Cl_S (inner site) in free-standing monolayer TiS3 by r2SCAN+rVV10 + SOC (remark: depends on the cell's size; a carrier spreads over the cell; such values missed their lab check) -> E(0/+) - E_VBM 0.20 eV, E_CBM - E(0/+) 0.32 eV, ε(+1/0) vs. vacuum -5.39 eV
MgZnO2 (#26), substitutional platinum impurity at the magnesium site, an ordered alloy by hybrid DFT (HSE06) (remark: spin-orbit coupling matters here, and is left out; less sure for a partly filled d or f shell; the host's gap may be too narrow) -> E(+/2+) - E_VBM 1.31 eV, E_CBM - E(+/2+) 2.55 eV, E(0/+) - E_VBM 2.13 eV, E_CBM - E(0/+) 1.73 eV, E(-/0) - E_VBM 2.89 eV, E_CBM - E(-/0) 0.98 eV
zinc-blende GaAs (F-43m), Si on As's site next to a vacancy of As, net spin 0 μB at charge 0 and 1 μB at charge -1 by HISS (remark: one charge is never the lowest (negative U); this method missed its lab check) -> E(-/0) - E_VBM 1.35 eV, E_CBM - E(-/0) 0.36 eV
4H-silicon carbide (#186), complex of a silicon-on-carbon antisite defect and a substitutional titanium impurity at the silicon site, in its lowest form at each charge by DD-r2SCAN (remark: not checked against measurements) -> E(0/+) - E_VBM 0.85 eV, shift per unit pressure of the (+1/0) defect level measured from the valence band edge, E_T − E_V 5 meV/GPa, shift per unit pressure of the (+1/0) trap depth measured from the conduction band edge, E_C − E_T -2 meV/GPa
2H-MoTe2 (P63/mmc), Sn on Mo's site by G0W0@r2SCAN + r2SCAN+rVV10 relaxation energies (remark: a charge may not be stable; not converged with the cell's size; not checked against measurements) -> E(2-/-) - E_VBM 0.82 eV
low quartz (silica), complex of a substitutional boron impurity at the silicon site and a substitutional hafnium impurity at the silicon site, in its lowest form at each charge by hybrid DFT (HSE06) (remark: not checked against measurements) -> E(-/0) - E_VBM 2.04 eV, shift per unit pressure of the (0/-1) defect level measured from the valence band edge, E_T − E_V 7 meV/GPa, shift per unit pressure of the (0/-1) trap depth measured from the conduction band edge, E_C − E_T 98 meV/GPa
ferroelectric orthorhombic hafnium oxide, substitutional nitrogen impurity at the oxygen site, on the O site with 3 Hf neighbours at a mean 2.10 Å, net spin 1 μB at charge +2 and 0 μB at charge +1, in a metastable form at charge +2 by hybrid DFT (HSE06) -> E(+/2+) - E_VBM 1.53 eV, E_CBM - E(+/2+) 4.56 eV
alpha-silicon nitride (#159), substitutional gadolinium impurity at the silicon site, on the 6c site with 4 N neighbours at a mean 1.74 Å by DD-RSH-CAM (remark: an unsure finite-size correction; the carriers may be the host's own; a charge may not be stable; this method missed its lab check; 4f levels left out) -> E(5-/3-) - E_VBM 6.86 eV, E_CBM - E(5-/3-) 0.40 eV
hexagonal boron nitride, nitrogen-site vacancy, net spin 0 μB at charge +1 and 1 μB at charge 0 by DFT (r2SCAN) (remark: this method missed its lab check) -> E(0/+) - E_VBM 2.74 eV, E_CBM - E(0/+) 2.04 eV
Zn4SeS3 (#215), substitutional tantalum impurity at the zinc site, an ordered alloy by DD-RSH-CAM (remark: spin-orbit coupling matters here, and is left out; less sure for a partly filled d or f shell) -> E(-/0) - E_VBM 3.45 eV, E_CBM - E(-/0) 0.26 eV
indium phosphide (InP), indium-on-phosphorus antisite defect, net spin 0 μB at charge +4 and 1 μB at charge +3 by HISS (remark: one charge is never the lowest (negative U); this method missed its lab check) -> E(3+/4+) - E_VBM 0.47 eV, E_CBM - E(3+/4+) 1.25 eV
zircon-type hafnium silicate, substitutional silver impurity at the hafnium site by hybrid DFT (HSE06) (remark: less sure for a partly filled d or f shell; the host's gap may be too narrow) -> E(3-/2-) - E_VBM 3.91 eV, E_CBM - E(3-/2-) 3.33 eV
monoclinic zirconia, substitutional iridium impurity at the zirconium site, net spin 3 μB at charge +2 and 2 μB at charge +1 by HISS (remark: the spin is unsure; this method missed its lab check) -> E(+/2+) - E_VBM 1.33 eV, E_CBM - E(+/2+) 4.81 eV
HZO (HfZrO4) (#7), substitutional chromium impurity at the hafnium site, net spin 1 μB at charge +1 and 2 μB at charge 0 by hybrid DFT (HSE06) -> E(0/+) - E_VBM 1.07 eV, E_CBM - E(0/+) 4.55 eV
wurtzite GaN (P63mc), Fe on Ga's site next to Ge on Ga's site, in its lowest form at each charge by hybrid DFT (HSE06) (remark: its two charges lie on unlike sites or axes; not checked against measurements) -> E(0/+) - E_VBM 2.20 eV, shift per unit pressure of the (+1/0) defect level measured from the valence band edge, E_T − E_V 9 meV/GPa, shift per unit pressure of the (+1/0) trap depth measured from the conduction band edge, E_C − E_T 29 meV/GPa
InAlP2 (#115), substitutional titanium impurity at the indium site by hybrid DFT (HSE06) (remark: less sure for a partly filled d or f shell; this method missed its lab check) -> E(0/+) - E_VBM 0.62 eV, E_CBM - E(0/+) 1.64 eV, E(-/0) - E_VBM 1.79 eV, E_CBM - E(-/0) 0.47 eV
beta-Ga2O3 (C2/m), S on O's site, on the O site with 3 Ga neighbours at a mean 1.91 Å, net spin 1 μB at charge +1 and 0 μB at charge 0 by DD-r2SCAN (remark: one charge is never the lowest (negative U)) -> E(0/+) - E_VBM 1.73 eV, E_CBM - E(0/+) 3.81 eV
carbon (C) (#227), substitutional sodium atom, net spin 2 μB at charge -1 and 1 μB at charge -2 by DFT (r2SCAN) (remark: the spin is unsure; this method missed its lab check) -> E(2-/-) - E_VBM 3.58 eV, E_CBM - E(2-/-) 0.78 eV
rhombohedral lanthanum aluminate, substitutional silicon impurity at the oxygen site by hybrid DFT (HSE06) (remark: not converged with the cell's size; r2SCAN misplaces the host's 4f levels; the host's gap may be too narrow) -> E(2-/0) - E_VBM 4.13 eV, E_CBM - E(2-/0) 1.34 eV